1. cubic TbZn(110) grown on cubic BP(110): r2SCAN+rVV10 shortest distance across the interface 2.26 angstrom, interfacial dipole energy -1.92 eV